Calculated properties

Task: estimate the SG4 result for a neutral Zn-on-Zr antisite (next to 3 Sc, 12 Zn and 1 Zr) in ScZr3Zn8 (P3m1) (36-atom cell).
Answer: mean density of states in a window of roughly ±0.4 eV centred on EF 0.808 states/eV per atom

Q: What does DFT-LDA give for famatinite Cu3SbS4?
A: The mean density of states in a window of roughly ±0.4 eV centred on EF is 0.255 states/eV per atom.

Q: What does GGA-PBEsol give for neutral Zn_i in Zr4ZnGa (I422) (24-atom cell)?
A: The mean density of states in a window of roughly ±0.4 eV centred on EF is 0.890 states/eV per atom.

Task: estimate the r2SCAN+D3(BJ) result for Sb_Se (site 4 of 4) in HfZr2TaSe8 (C2/m) (1 in 16).
Answer: mean density of states in a window of roughly ±0.4 eV centred on EF 0.341 states/eV per atom

Task: estimate the optB88-vdW result for neutral Li_i in Hf2ZrSnSe8 (P2/m) (24-atom cell).
Answer: mean density of states in a window of roughly ±0.4 eV centred on EF 0.193 states/eV per atom

Q: What does DFT-LDA give for HgPbSn4TeSSe4 (Cmmm)?
A: The mean density of states in a window of roughly ±0.4 eV centred on EF is 0.259 states/eV per atom.

Task: estimate the HSE06 hybrid DFT result for Pd_Cu (site 2 of 5) in Co3Ni2Cu5 (P3m1) (20% Pd) (remark: doubtful: the cell isn't fully relaxed).
Answer: mean density of states in a window of roughly ±0.4 eV centred on EF 0.352 states/eV per atom, electron spin polarization in an energy window around EF -28.84 %, net magnetic moment of the simulation cell (spin only) 7.742 μ_B and maximum local spin moment 2.190 μ_B

Q: What does MS-PBEl give for Ti6TaSiC4 (P-6m2)?
A: The mean density of states in a window of roughly ±0.4 eV centred on EF is 0.445 states/eV per atom.

Q: What does v2-sregTM give for Sn_W (site 1 of 2) in Ta3W4N7 (P-6m2) (25% Sn)?
A: The mean density of states in a window of roughly ±0.4 eV centred on EF is 0.299 states/eV per atom.

Task: estimate the HSE06 hybrid DFT result for MgZn4 (C2/m).
Answer: mean density of states in a window of roughly ±0.4 eV centred on EF 0.269 states/eV per atom

Q: What does HSE06 hybrid DFT give for Sn substituting for V in corundum-type V2O3 (R-3c) (1 in 16)?
A: The mean density of states in a window of roughly ±0.4 eV centred on EF is 0.005 states/eV per atom, the net magnetic moment of the simulation cell (spin only) is 31 μ_B and the maximum local spin moment is 1.971 μ_B.

Task: estimate the PBEsol+SOC result for neutral v_Ni (site 1 of 3) in VNi7 (P-6m2) (24-atom cell).
Answer: mean density of states in a window of roughly ±0.4 eV centred on EF 1.458 states/eV per atom, net magnetic moment of the simulation cell (spin only) 2.092 μ_B, maximum local spin moment 0.276 μ_B and largest orbital moment magnitude on any atom 0.033 μ_B

Task: estimate the r2SCAN meta-GGA result for Zr3TiFe2As3 (Amm2).
Answer: mean density of states in a window of roughly ±0.4 eV centred on EF 0.575 states/eV per atom, electron spin polarization in an energy window around EF -31.57 %, GH 75.75 GPa, VRH-averaged elastic modulus E 192.8 GPa, maximum local spin moment 2.422 μ_B and energy relative to the composition-weighted average of Ti4Fe2As3 and Zr4Fe2As3 in their Amm2 forms -64.57 meV per atom

Task: estimate the r2SCAN meta-GGA result for Sb_Si in NiSi (Pmmn) (1 in 16).
Answer: mean density of states in a window of roughly ±0.4 eV centred on EF 0.327 states/eV per atom

Q: What does r2SCAN meta-GGA give for SnGeTe3 (Ima2)?
A: The mean density of states in a window of roughly ±0.4 eV centred on EF is 0.263 states/eV per atom.

Q: What does r2SCAN+rVV10 give for neutral Ga_Ru in TaRuCoGa (F-43m) (32-atom cell)?
A: The mean density of states in a window of roughly ±0.4 eV centred on EF is 0.347 states/eV per atom, the electron spin polarization in an energy window around EF is 76.81 %, the net magnetic moment of the simulation cell (spin only) is 9.004 μ_B and the maximum local spin moment is 1.318 μ_B.

Q: What does r2SCAN meta-GGA give for neutral Mg_Ag (site 5 of 5) in Ba2MgAg7 (P-4m2) (30-atom cell)?
A: The mean density of states in a window of roughly ±0.4 eV centred on EF is 0.417 states/eV per atom.

Task: estimate the r2SCAN+rVV10 result for Hg substituting for Au (site 1 of 2) in Mg4Pd5Au4 (C2/m) (12.5% Hg).
Answer: mean density of states in a window of roughly ±0.4 eV centred on EF 0.327 states/eV per atom

Task: estimate the HSE12s result for BaZnGa (P63/mmc).
Answer: mean density of states in a window of roughly ±0.4 eV centred on EF 0.719 states/eV per atom

Q: What does r2SCAN meta-GGA give for Sr2PdGe2 (C2/m)?
A: The mean density of states in a window of roughly ±0.4 eV centred on EF is 0.496 states/eV per atom.

Task: estimate the LAK result for P_C in HfZr2CN2 (I4/mmm) (1 in 5).
Answer: mean density of states in a window of roughly ±0.4 eV centred on EF 0.276 states/eV per atom

Task: estimate the SOGGA result for neutral V_W in NbWCrMn (F-43m) (32-atom cell).
Answer: mean density of states in a window of roughly ±0.4 eV centred on EF 0.772 states/eV per atom, net magnetic moment of the simulation cell (spin only) 0.006 μ_B and maximum local spin moment 0.001 μ_B

Q: What does BEEF-vdW give for SrNiSi2 (R3m)?
A: The mean density of states in a window of roughly ±0.4 eV centred on EF is 0.355 states/eV per atom.

Q: What does r2SCAN meta-GGA give for Bi substituting for Si (next to 1 Ge, 4 Si and 5 W) in W3GeSi5 (Fmm2) (1 in 15)?
A: The mean density of states in a window of roughly ±0.4 eV centred on EF is 0.158 states/eV per atom.

Q: What does r2SCAN+D3(BJ) give for NbSnTe2SSe (Pm)?
A: The mean density of states in a window of roughly ±0.4 eV centred on EF is 0.327 states/eV per atom and the energy relative to the composition-weighted average of NbSnS3Se and NbSnTe3Se in their Pm forms is 7.768 meV per atom.

Task: estimate the r2SCAN+SOC result for neutral V_Sn in Sr3RhIn3Sn2 (P31m) (27-atom cell) (remark: doubtful: the average over energy may be far from the value at the Fermi level itself, and can even change the other way).
Answer: mean density of states in a window of roughly ±0.4 eV centred on EF 0.514 states/eV per atom

Task: estimate the HSE06 hybrid DFT result for Ra2ScPtO6 (Fm-3m).
Answer: mean density of states in a window of roughly ±0.4 eV centred on EF 0.526 states/eV per atom

Task: estimate the optPBE-vdW result for neutral V_Ca (next to 3 Ca, 1 La and 12 Ni) in Ca3LaNi8 (R3m) (36-atom cell).
Answer: mean density of states in a window of roughly ±0.4 eV centred on EF 0.801 states/eV per atom

Q: What does HSE06+D3(BJ) give for Nb4SeS7 (P3m1)?
A: The mean density of states in a window of roughly ±0.4 eV centred on EF is 0.402 states/eV per atom and the energy relative to the composition-weighted average of NbSe2 and NbS2 in their P-3m1 forms is 1.011 meV per atom.

Task: estimate the WC result for Ni substituting for Mn in Mn2CoB2 (Cmmm) (25% Ni).
Answer: mean density of states in a window of roughly ±0.4 eV centred on EF 0.716 states/eV per atom, electron spin polarization in an energy window around EF -15.52 %, net magnetic moment of the simulation cell (spin only) 8.044 μ_B and maximum local spin moment 1.911 μ_B

Q: What does GGA-PBEsol give for Re_Fe in awaruite (Ni3Fe) (1 in 8)?
A: The mean density of states in a window of roughly ±0.4 eV centred on EF is 0.942 states/eV per atom, the electron spin polarization in an energy window around EF is -48.73 %, the net magnetic moment of the simulation cell (spin only) is 34.16 μ_B and the maximum local spin moment is 3.002 μ_B.

Q: What does r2SCAN meta-GGA give for Co2PtNi6 (C2/m)?
A: The mean density of states in a window of roughly ±0.4 eV centred on EF is 1.018 states/eV per atom, the electron spin polarization in an energy window around EF is -72.44 % and the maximum local spin moment is 2.006 μ_B.